{"formula": "orthorhombic Li₂NiF₄", "sg": "Cmmm, no. 65", "xc": "r²SCAN+U", "calculated E_g (direct) [eV]": 5.30}
{"formula": "tetragonal Cu₃Tl₂Ga₁₀", "sg": "I4/mmm, no. 139", "xc": "isotropic Eliashberg theory in r²SCAN", "T_c (iso. Eliashberg, r2SCAN) [K]": 2.6}
{"formula": "cubic Sc₂Zr₂Pt₃Cu", "sg": "Pn3̄m, no. 224", "xc": "r²SCAN", "calculated band gap [eV]": 0.00}
{"formula": "hexagonal SnNbSe₂", "sg": "P6₃/mmc, no. 194", "xc": "r²SCAN", "mass density [g/cm³]": 6.47, "energy above the convex hull of competing phases [meV per atom]": 23, "cohesive energy [eV/atom]": 4.44, "DOS at E_F [per eV per atom]": 0.30}
{"formula": "Bi2SbSe3", "sg": "P-3m1", "xc": "r²SCAN+rVV10", "width of the hyperbolic energy window [eV]": 0.00, "plasmonic figure of merit −ε′/ε″ at 633 nm": 0.00}
{"formula": "cubic ThSc₂W₂Al₁₈", "sg": "Fd3̄m, no. 227", "xc": "r²SCAN", "formation energy [eV/atom]": -0.28}
{"formula": "SnGe2N4", "sg": "Fd-3m", "xc": "r²SCAN", "static dielectric constant": 16.0}
{"formula": "orthorhombic Fe₃Pt₂Al", "sg": "Cmmm, no. 65", "xc": "r²SCAN+rVV10", "current spin polarization [%]": 62, "root-mean-square Fermi speed ⟨v_F²⟩^(1/2) [10⁵ m/s]": 6.39, "lowest Drude plasma frequency in any crystal direction [eV]": 5.48, "resistivity scaling figure of merit ρ_0 × λ [10⁻¹⁶ Ω m²]": 11.0, "ρ × λ (best axis) [10⁻¹⁶ Ω m²]": 10.1, "ρλ along the worst axis [10⁻¹⁶ Ω m²]": 12.1}
{"formula": "LuCuGe", "sg": "P63mc", "xc": "GGA-PBEsol", "fully quasi-harmonic average linear thermal expansivity at 300 K using the PBEsol functional [ppm/°C]": 14.5, "proportion of the expansion from γ > 0 modes offset by γ < 0 modes at 300 K in PBEsol [%]": 0.0}
{"formula": "cubic CaAl", "sg": "Pm3̄m, no. 221", "xc": "r²SCAN", "width of the hyperbolic energy window [eV]": 0.00, "plasma energy (minimum over polarisation directions) [eV]": 5.98}
{"formula": "tetragonal LiTbCr₂O₈", "sg": "P4̄n2, no. 118", "xc": "r²SCAN", "high-frequency dielectric constant ε_∞ (r2SCAN)": 3.38}
{"formula": "BaO4H2", "sg": "Pccn", "expt.": "BaO4H2 (phase not stated): density = 4.04 g/cm³ (monoclinic)", "xc": "r²SCAN", "mass density [g/cm³]": 4.03, "energy above the convex hull of competing phases [meV per atom]": 188, "cohesive energy [eV/atom]": 3.79}
{"formula": "MgZnSbN3", "sg": "Cm", "xc": "HSE", "calculated band gap [eV]": 1.47}
{"formula": "CaInSn2", "sg": "P4/mmm", "case": "wavelength: 633, thickness: 10", "xc": "GGA-PBEsol", "CIE 1976 a,b chroma": 1, "total solar absorptance of a smooth, flat surface [%]": 20, "visible light transmittance of a film 10 nm thick [%]": 21, "width of the hyperbolic energy window [eV]": 0.00, "absolute reflectance anisotropy between polarizations at 633 nm [points]": 7}
{"formula": "Rh2GaAl", "sg": "P4/mmm", "xc": "GGA-PBEsol", "electron-phonon resistivity at 300 K [μΩ-cm]": 7.5}
{"formula": "KTlO", "sg": "C2/m", "xc": "r²SCAN, of the electrons alone, at long wavelengths", "Δn": 0.250, "refractive index (RI)": 2.167}